crystal  symmetry  functional  average spin splitting at the Fermi level (PBE) [meV]
CsAgBi3  I4mm  PBE with spin-orbit coupling  242